## GaZnNi [P4₂/mmc]
DFT-PBEsol results
density of states N(E) averaged over approximately E_F ± 0.4 eV: 0.377 states/eV per atom
Hill shear modulus: 56.35 GPa
VRH Young's modulus: 146.2 GPa
C11: 222.5 GPa
C12: 28.40 GPa
C13: 86.21 GPa

## NbTaHf [P3m1], neutral niobium monovacancy, 27-atom simulation cell
DFT-r2SCAN results
density of states N(E) averaged over approximately E_F ± 0.4 eV: 1.165 states/eV per atom

## FeMn₃Nb₄ [Pmmm], neutral antisite iron on the niobium sublattice (next to 4 Fe and 4 Mn), 32-atom simulation cell
DFT-PBEsol results
density of states N(E) averaged over approximately E_F ± 0.4 eV: 0.681 states/eV per atom
spin polarization near the Fermi level: 12.07 %
net spin magnetization integrated over the cell: 6.143 Bohr magnetons
maximum local spin moment: 2.813 Bohr magnetons

## GaLaCa₂N [Cmmm]
DFT-HSE06 results
density of states N(E) averaged over approximately E_F ± 0.4 eV: 0.623 states/eV per atom

## AlGaPdRu [Pmmm], zinc replacing gallium, on 1 of 8 sublattice sites
HSE12 results
density of states N(E) averaged over approximately E_F ± 0.4 eV: 0.134 states/eV per atom

## Mo₂Ta₂Se₅Te₃ [P3m1], bismuth replacing tellurium (site 1 of 3), on 1 of 9 sublattice sites
DFT (LDA) results
density of states N(E) averaged over approximately E_F ± 0.4 eV: 0.445 states/eV per atom
net spin magnetization integrated over the cell: 0.005 Bohr magnetons
maximum local spin moment: 0.001 Bohr magnetons

## InB₄Sb₅ [Cm], neutral boron monovacancy (site 1 of 2), 30-atom simulation cell
DFT-r2SCAN results
density of states N(E) averaged over approximately E_F ± 0.4 eV: 0.154 states/eV per atom

## W₃V₂Ta [P4/mmm], neutral carbon interstitial, 24-atom simulation cell
DFT-r2SCAN results
density of states N(E) averaged over approximately E_F ± 0.4 eV: 0.655 states/eV per atom

## ZrTe (zirconium monotelluride) [P-6m2], calcium replacing zirconium, 25% Ca-doped
DFT-HSE06 results
density of states N(E) averaged over approximately E_F ± 0.4 eV: 0.539 states/eV per atom

## Al₈YCa₃ [P3m1]
DFT-PBEsol results
density of states N(E) averaged over approximately E_F ± 0.4 eV: 0.529 states/eV per atom

## Sr2VNbO6 [C2/m], Lu substituting for Sr, 1 in 6
TM results
density of states N(E) averaged over approximately E_F ± 0.4 eV: 0.264 states/eV per atom
spin polarization near the Fermi level: 69.25 %
net spin magnetization integrated over the cell: 6.978 Bohr magnetons
maximum local spin moment: 1.841 Bohr magnetons

## SnAl₃IrY₃Ge [P3]
DFT-r2SCAN results
density of states N(E) averaged over approximately E_F ± 0.4 eV: 0.274 states/eV per atom

## half-Heusler PdMgSb, tin replacing antimony, 12.5% Sn-doped
DFT-HSE06 results
density of states N(E) averaged over approximately E_F ± 0.4 eV: 0.316 states/eV per atom

## AgRh₄La₂As₃ [P-4m2], neutral rhodium monovacancy (site 1 of 3), 30-atom simulation cell
SCAN+rVV10 results
density of states N(E) averaged over approximately E_F ± 0.4 eV: 0.497 states/eV per atom

## Al₄Ga₃AgCa₂ [C222], mercury replacing gallium (4-fold site), on 1 of 9 sublattice sites
DFT (LDA) results
density of states N(E) averaged over approximately E_F ± 0.4 eV: 0.306 states/eV per atom

## PdVTi₃Si₃ [Pm], neutral antisite vanadium on the palladium sublattice, 32-atom simulation cell
r2SCAN-L results
density of states N(E) averaged over approximately E_F ± 0.4 eV: 0.777 states/eV per atom

## Ba3CaIr2O9 [P-3m1], N substituting for O (next to 2 Ir), 11.1% N
DFT (LDA) results
density of states N(E) averaged over approximately E_F ± 0.4 eV: 0.281 states/eV per atom
net spin magnetization integrated over the cell: 0.001 Bohr magnetons
maximum local spin moment: 0.000 Bohr magnetons

## ZrIrCo4 [F-43m]
DFT-PBEsol results
density of states N(E) averaged over approximately E_F ± 0.4 eV: 1.281 states/eV per atom
spin polarization near the Fermi level: -56.71 %
maximum local spin moment: 1.495 Bohr magnetons

## Mo₂NbTa₄C₇ [Cm]
MS-PBEl results
density of states N(E) averaged over approximately E_F ± 0.4 eV: 0.387 states/eV per atom

## Zr₅Sb₃As [P6₃/mcm], lead replacing antimony, on 1 of 12 sublattice sites
optPBE-vdW results
density of states N(E) averaged over approximately E_F ± 0.4 eV: 0.566 states/eV per atom

## NiTa [P4/nmm]
optB88-vdW results
density of states N(E) averaged over approximately E_F ± 0.4 eV: 0.564 states/eV per atom

## La6PdIn2 [P-62m]
DFT-PBEsol results
density of states N(E) averaged over approximately E_F ± 0.4 eV: 1.228 states/eV per atom

## Sc2NiAl [Pmm2]
DFT-PBEsol results
density of states N(E) averaged over approximately E_F ± 0.4 eV: 0.660 states/eV per atom

## PtYAs [P6₃/mmc]
r2SCAN+SOC results
density of states N(E) averaged over approximately E_F ± 0.4 eV: 0.252 states/eV per atom

## Ag4Zn2Al [Cmmm]
r2SCAN+SOC results
remark: doubtful
density of states N(E) averaged over approximately E_F ± 0.4 eV: 0.259 states/eV per atom

## NiIn5 [I4/mcm], Ge substituting for In (10-fold site), 1 in 20
DFT-HSE06 results
remark: doubtful
density of states N(E) averaged over approximately E_F ± 0.4 eV: 0.274 states/eV per atom

## Sc3Ni4Ge2Si2 [Immm], Cu substituting for Ni, 25% Cu
DFT-r2SCAN results
density of states N(E) averaged over approximately E_F ± 0.4 eV: 0.455 states/eV per atom

## AuCa₂Sr [P4/mmm], neutral strontium monovacancy, 32-atom simulation cell
DFT-r2SCAN results
density of states N(E) averaged over approximately E_F ± 0.4 eV: 0.878 states/eV per atom

## Au5Ag4In6 [Cm], Ge substituting for In (site 1 of 6), 1 in 18
HISS results
density of states N(E) averaged over approximately E_F ± 0.4 eV: 0.287 states/eV per atom

## Nb₅Ge₂Sb [Fmmm]
DFT-HSE06 results
density of states N(E) averaged over approximately E_F ± 0.4 eV: 0.442 states/eV per atom

## Al₆Ni₅Pt [Pmmm], neutral antisite platinum on the aluminum sublattice (next to 6 Al and 8 Ni), 24-atom simulation cell
DFT-HSE06 results
density of states N(E) averaged over approximately E_F ± 0.4 eV: 0.336 states/eV per atom

## Hf4Co7Ge6 [Im-3m]
DFT-HSE06 results
density of states N(E) averaged over approximately E_F ± 0.4 eV: 0.422 states/eV per atom